compound & system & method & remark & energy of mixing from Pt3SeS5 and Pd3SeS5 as such sheets [meV/atom] \\
\hline
PdPt2S5Se & sheet & PBE & doubtful: it includes the strain energy of another functional's geometry & 0.003 \\